Calculated properties

| Formula | Symmetry | lab value | Theory | Remark | Result |
|---|---|---|---|---|---|
| monoclinic Pt3Ir2Ti4 | C2/m | - | DFT-r2SCAN | - | Curie Weiss temperature 207 K |
| tetragonal Ga3Ru4Cr | I4/mmm | - | DFT-r2SCAN | - | Curie Weiss temperature 78 K |
| tetragonal IrFeSrP2 | I-4m2 | - | DFT-r2SCAN | The state that began with all its spins parallel has lost its moments, and lies 6.1 meV per spin above this order in r2SCAN, which is far less than parallel spins do in the model. So its spins don't follow the model, and none of these values can be relied on | Curie Weiss temperature -961 K |
| tetragonal NiOBr | P4/nmm | - | DFT-r2SCAN | - | Curie Weiss temperature -20 K |
| tetragonal Eu2SrSbI3 | P4/mmm | - | r2SCAN+U | - | Curie Weiss temperature -27 K |
| monoclinic GdCBr | C2/m | Curie-Weiss temperature -37 K (magnetic susceptibility) | DFT-r2SCAN | - | Curie Weiss temperature -13 K |
| MnNb2S6 | C2/m | - | DFT-r2SCAN | With all its spins parallel, the crystal lies 34 meV per spin above this order in r2SCAN+rVV10, which is far less than in the model. So its spins don't follow the model, and none of these values can be relied on | Curie Weiss temperature -636 K |
| orthorhombic CrFe2O5 | Cmcm | - | DFT-r2SCAN | - | Curie Weiss temperature -740 K |
| cubic Mn4WSc | F-43m | - | DFT-r2SCAN | - | Curie Weiss temperature -910 K |
| CuAuO2 | C2/m | - | DFT-r2SCAN | - | Curie Weiss temperature 65 K |
| EuCd2P2 | P-3m1 | - | r2SCAN+U | - | Curie Weiss temperature 14 K |
| cubic Sn12EuNa10 | I-43m | - | r2SCAN+U | - | Curie Weiss temperature -2.1 K |
| orthorhombic Mn5Si | Amm2 | - | DFT-r2SCAN | - | Curie Weiss temperature -2250 K |
| PdF3 | P321 | PdF3 (LiSbF6 type, R-3): Curie-Weiss temperature 13 K | DFT-r2SCAN | - | Curie Weiss temperature -20 K; spin wave stiffness 1260 meV Å²; exchange stiffness 2.9 pJ/m |
| hexagonal Ga2VZr6 | P-62m | - | DFT-r2SCAN | - | Curie Weiss temperature 142 K |
| cubic VYF6 | Fm-3m | - | r2SCAN+U | - | Curie Weiss temperature -1.6 K |